First-principles data

Task: estimate the r2SCAN result for TbMg3 [Fm-3m].
Answer: modulus of elasticity in shear 30.0 GPa, Young modulus 72.9 GPa, Poisson coefficient 0.22, density ρ 3.95 g/cm3, bulk modulus B 42.8 GPa and universal anisotropy factor AU 1.6

In the lab, Mn3O4 (hausmannite, I41/amd) shows a density of 4.84 g/cm³ (given as specific gravity) and a bulk modulus of 137 GPa (powder, isothermal, K' assumed 4, diamond anvil cell XRD).
Task: estimate the r2SCAN+U result for Mn3O4 [I41/a].
Answer: modulus of elasticity in shear 52.4 GPa, Young modulus 142 GPa, Poisson coefficient 0.35, density ρ 4.85 g/cm3, bulk modulus B 159 GPa and universal anisotropy factor AU 0.62

Q: What does r2SCAN give for Ti10Ga6C [P-31m]?
A: The modulus of elasticity in shear is 87.3 GPa, the Young modulus is 214 GPa, the Poisson coefficient is 0.23, the density ρ is 5.71 g/cm3, the bulk modulus B is 130 GPa and the universal anisotropy factor AU is 0.16.

Q: What does r2SCAN give for Sc3MnPt4 [P4/mmm]?
A: The modulus of elasticity in shear is 40.3 GPa, the Young modulus is 111 GPa, the Poisson coefficient is 0.38, the density ρ is 11.8 g/cm3, the bulk modulus B is 154 GPa and the universal anisotropy factor AU is 2.0.

Q: What does r2SCAN give for MgZr3Zn4 [I4/mmm]?
A: The modulus of elasticity in shear is 47.7 GPa, the Young modulus is 124 GPa, the Poisson coefficient is 0.30, the density ρ is 6.49 g/cm3, the bulk modulus B is 101 GPa and the universal anisotropy factor AU is 1.9.

Task: estimate the r2SCAN result for Ta2NiAl3 [R-3m].
Answer: modulus of elasticity in shear 133 GPa, Young modulus 321 GPa, Poisson coefficient 0.21, density ρ 9.50 g/cm3, bulk modulus B 183 GPa and universal anisotropy factor AU 0.01

Task: estimate the r2SCAN result for Sc2Pt4AlSi3 [P-4m2].
Answer: modulus of elasticity in shear 47.8 GPa, Young modulus 131 GPa, Poisson coefficient 0.37, density ρ 9.96 g/cm3, bulk modulus B 170 GPa and universal anisotropy factor AU 0.32

Task: estimate the r2SCAN result for W3Rh5 [Amm2].
Answer: modulus of elasticity in shear 156 GPa, Young modulus 401 GPa, Poisson coefficient 0.29, density ρ 15.4 g/cm3, bulk modulus B 311 GPa and universal anisotropy factor AU 0.08

Q: What does r2SCAN give for Ca2Pd6As [C2/m]?
A: The modulus of elasticity in shear is 31.4 GPa, the Young modulus is 86.3 GPa, the Poisson coefficient is 0.37, the density ρ is 8.13 g/cm3, the bulk modulus B is 113 GPa and the universal anisotropy factor AU is 0.54.

Q: What does r2SCAN give for IrGe2 [Pnnm]?
A: The modulus of elasticity in shear is 77.5 GPa, the Young modulus is 199 GPa, the Poisson coefficient is 0.28, the density ρ is 10.9 g/cm3, the bulk modulus B is 149 GPa and the universal anisotropy factor AU is 0.73.

Task: estimate the r2SCAN+rVV10 result for La3Bi [Pm-3m].
Answer: modulus of elasticity in shear 24.1 GPa, Young modulus 61.8 GPa, Poisson coefficient 0.28, density ρ 8.15 g/cm3, bulk modulus B 47.4 GPa and universal anisotropy factor AU 0.75

Q: What does r2SCAN give for Ta3V3Sb2 [R32]?
A: The modulus of elasticity in shear is 88.1 GPa, the Young modulus is 229 GPa, the Poisson coefficient is 0.30, the density ρ is 11.7 g/cm3, the bulk modulus B is 190 GPa and the universal anisotropy factor AU is 0.54.

Task: estimate the r2SCAN+rVV10 result for W2SeS3 [Pm].
Answer: modulus of elasticity in shear 40.2 GPa, Young modulus 97.6 GPa, Poisson coefficient 0.21, density ρ 8.01 g/cm3, bulk modulus B 37.9 GPa and universal anisotropy factor AU 6.5

Task: estimate the r2SCAN result for Fe2Co3Ga [P-3m1].
Answer: modulus of elasticity in shear 113 GPa, Young modulus 286 GPa, Poisson coefficient 0.27, density ρ 8.68 g/cm3, bulk modulus B 209 GPa and universal anisotropy factor AU 0.73

Task: estimate the r2SCAN+rVV10 result for Cd3PI2Br [Pm].
Answer: modulus of elasticity in shear 7.6 GPa, Young modulus 20.2 GPa, Poisson coefficient 0.34, density ρ 4.89 g/cm3, bulk modulus B 18.7 GPa and universal anisotropy factor AU 2.4

Task: estimate the r2SCAN result for PtCuAg2 [P4mm].
Answer: modulus of elasticity in shear 44.3 GPa, Young modulus 121 GPa, Poisson coefficient 0.36, density ρ 12.9 g/cm3, bulk modulus B 144 GPa and universal anisotropy factor AU 1.5

Task: estimate the r2SCAN+rVV10 result for ZnS2O6Cl2 [P-3].
Answer: modulus of elasticity in shear 10.5 GPa, Young modulus 24.9 GPa, Poisson coefficient 0.19, density ρ 2.49 g/cm3, bulk modulus B 12.4 GPa and universal anisotropy factor AU 2.1

Task: estimate the r2SCAN result for EuZnSn [Pnma].
Answer: modulus of elasticity in shear 35.6 GPa, Young modulus 86.5 GPa, Poisson coefficient 0.22, density ρ 7.49 g/cm3, bulk modulus B 49.7 GPa and universal anisotropy factor AU 0.34

Task: estimate the r2SCAN result for ZrAgZnSn [Pmmm].
Answer: modulus of elasticity in shear 54.1 GPa, Young modulus 138 GPa, Poisson coefficient 0.28, density ρ 8.34 g/cm3, bulk modulus B 103 GPa and universal anisotropy factor AU 0.25

Task: estimate the r2SCAN+rVV10 result for As2S5 [C2/c].
Answer: modulus of elasticity in shear 6.8 GPa, Young modulus 17.7 GPa, Poisson coefficient 0.31, density ρ 2.92 g/cm3, bulk modulus B 12.9 GPa and universal anisotropy factor AU 9.6

Q: What does r2SCAN give for VRuIr2 [P4/mmm]?
A: The modulus of elasticity in shear is 197 GPa, the Young modulus is 493 GPa, the Poisson coefficient is 0.25, the density ρ is 16.3 g/cm3, the bulk modulus B is 334 GPa and the universal anisotropy factor AU is 0.77.

Task: estimate the r2SCAN+U+rVV10 result for Mn3F8 [Cc].
Answer: modulus of elasticity in shear 16.0 GPa, Young modulus 40.7 GPa, Poisson coefficient 0.27, density ρ 3.66 g/cm3, bulk modulus B 20.7 GPa and universal anisotropy factor AU 3.6

Task: estimate the r2SCAN result for TbNi4Au [F-43m].
Answer: modulus of elasticity in shear 70.6 GPa, Young modulus 185 GPa, Poisson coefficient 0.31, density ρ 11.8 g/cm3, bulk modulus B 161 GPa and universal anisotropy factor AU 0.04

Task: estimate the r2SCAN result for CaMg2Pd3 [P4/mmm].
Answer: modulus of elasticity in shear 20.6 GPa, Young modulus 57.1 GPa, Poisson coefficient 0.39, density ρ 6.43 g/cm3, bulk modulus B 83.6 GPa and universal anisotropy factor AU 7.6

Task: estimate the r2SCAN result for CaPdTeO6 [P-31c].
Answer: modulus of elasticity in shear 56.2 GPa, Young modulus 145 GPa, Poisson coefficient 0.29, density ρ 5.28 g/cm3, bulk modulus B 102 GPa and universal anisotropy factor AU 0.66

Task: estimate the r2SCAN+U result for Ba3Fe2O7 [I4/mmm].
Answer: modulus of elasticity in shear 57.9 GPa, Young modulus 149 GPa, Poisson coefficient 0.28, density ρ 6.31 g/cm3, bulk modulus B 115 GPa and universal anisotropy factor AU 0.33

Q: What does r2SCAN give for La2AuAl6Ge4 [R-3m]?
A: The modulus of elasticity in shear is 47.6 GPa, the Young modulus is 120 GPa, the Poisson coefficient is 0.26, the density ρ is 5.52 g/cm3, the bulk modulus B is 83.0 GPa and the universal anisotropy factor AU is 0.35.

Q: What does r2SCAN+rVV10 give for Ba6Pd2Ge [Fmmm]?
A: The modulus of elasticity in shear is 8.6 GPa, the Young modulus is 22.3 GPa, the Poisson coefficient is 0.29, the density ρ is 5.05 g/cm3, the bulk modulus B is 17.1 GPa and the universal anisotropy factor AU is 1.7.

Task: estimate the r2SCAN result for Sr2MgCu3Sn4 [P-4m2].
Answer: modulus of elasticity in shear 29.0 GPa, Young modulus 74.7 GPa, Poisson coefficient 0.29, density ρ 6.16 g/cm3, bulk modulus B 58.7 GPa and universal anisotropy factor AU 0.23

Task: estimate the r2SCAN result for Ca3AgO [Pm-3m].
Answer: modulus of elasticity in shear 28.5 GPa, Young modulus 72.4 GPa, Poisson coefficient 0.27, density ρ 3.65 g/cm3, bulk modulus B 52.6 GPa and universal anisotropy factor AU 0.40

Q: What does r2SCAN give for SrZrPt2 [P4/mmm]?
A: The modulus of elasticity in shear is 38.4 GPa, the Young modulus is 102 GPa, the Poisson coefficient is 0.32, the density ρ is 10.8 g/cm3, the bulk modulus B is 96.0 GPa and the universal anisotropy factor AU is 0.29.

Task: estimate the r2SCAN result for Mg2IrZn3 [R-3m].
Answer: modulus of elasticity in shear 65.4 GPa, Young modulus 164 GPa, Poisson coefficient 0.26, density ρ 7.74 g/cm3, bulk modulus B 111 GPa and universal anisotropy factor AU 0.37